When Nb₂RuAg (#123) is calculated with r2SCAN meta-GGA, the atomic volume is 16.3 A^3/atom.

We ran r2SCAN meta-GGA on MgLa₃O (#221) and found that its atomic volume is 26.9 A^3/atom.

We ran HSE06 hybrid DFT on Mg2Y3In (P-3m1) and found that its atomic volume is 27.0 A^3/atom.

We ran r2SCAN meta-GGA on Zn₃CoN (#123) (-1% uniaxial strain parallel to [001]) and found that its atomic volume is 12.4 A^3/atom.

When Zr2RuIn (P4/mmm) is calculated with WC, the atomic volume is 19.4 A^3/atom.

We ran DFT (PBEsol) on NaC₂O₂ (#12) and found that its atomic volume is 12.8 A^3/atom.

When Al₃As₂Sb (#157) is calculated with r2SCAN meta-GGA, the atomic volume is 24.9 A^3/atom.

When NaSr2CsCl6 (R3) is calculated with DFT (PBEsol), the atomic volume is 32.2 A^3/atom.

We ran PBEsol+D3(BJ) on BeCu₂Cl₄ (#121) (P = 4 GPa) and found that its atomic volume is 17.0 A^3/atom.

When K₂BiRuO₆ (#225) is calculated with r2SCAN meta-GGA (remark: doubtful), the atomic volume is 14.6 A^3/atom.

When Cs₂Li₃At₅ (#12) ((100) in-plane biaxial strain of +2.4%) is calculated with DFT (PBEsol), the atomic volume is 41.1 A^3/atom.

We ran PET-MAD-S 1.6 (machine-learned potential) on sodium thioarsenate (#31) and found that its atomic volume is 27.0 A^3/atom.

We ran DFT-LDA on Ti₃Mo₃Ge₂Si (#189) and found that its atomic volume is 14.8 A^3/atom.

We ran r2SCAN meta-GGA on LiAuTe₂ (#156) and found that its atomic volume is 29.0 A^3/atom.

When HgInPTe (#160) ((10-10) in-plane biaxial strain of -1.5%) is calculated with HSE06 hybrid DFT, the atomic volume is 29.5 A^3/atom.

When InGaBi2 (P-4m2) is calculated with DFT (PBEsol), the atomic volume is 34.8 A^3/atom.

When MgZn₃SSe₃ (#8) is calculated with r2SCAN50+SOC, the atomic volume is 22.6 A^3/atom.

We ran DFT (PBEsol) on KHI₂ (#15) and found that its atomic volume is 37.7 A^3/atom.

When Zr4GeSi (I422) is calculated with PET-MAD-S 1.6 (machine-learned potential), the atomic volume is 19.9 A^3/atom.

When CaMgZn₂Al (#119) ((001) in-plane biaxial strain of -1.5%) is calculated with SOGGA, the atomic volume is 19.9 A^3/atom.

When Ag₄I₃Br (#121) is calculated with r2SCAN+D3(BJ), the atomic volume is 33.4 A^3/atom.

We ran DFT (PBEsol) on MgHg₃S₂Te₂ (#160) ((0001) in-plane biaxial strain of -2%) and found that its atomic volume is 28.7 A^3/atom.

We ran EAM (force field) on CuAl₃ (#59) and found that its atomic volume is 15.6 A^3/atom.

When CaTi₂Pt₃ (#123) is calculated with DFT (PBEsol), the atomic volume is 17.3 A^3/atom.

When GaAlSSe2 (Cc) (-1.5% biaxial strain in the (001) plane) is calculated with OFR2, the atomic volume is 22.8 A^3/atom.

When Co₂Pt₈ZnCd (#139) is calculated with MACE-MPA-0 (machine-learned potential), the atomic volume is 15.0 A^3/atom.

We ran DFT (PBEsol) on Ti2SiC (P4/mmm) (+0.5% uniaxial strain along [100]) and found that its atomic volume is 13.0 A^3/atom.

When Ti3Ir2Pt (P4/mmm) is calculated with revTPSS, the atomic volume is 14.8 A^3/atom.

When LaYAuZn (F-43m) is calculated with HSE06 hybrid DFT, the atomic volume is 25.2 A^3/atom.

We ran PET-OMat-S (machine-learned potential) on Zr2NiAg (Fm-3m) and found that its atomic volume is 18.5 A^3/atom.

When IGZO (#160) is calculated with PET-OMat-S (machine-learned potential), the atomic volume is 12.2 A^3/atom.

When magnesium nitride chloride (#166) is calculated with AM05, the atomic volume is 14.0 A^3/atom.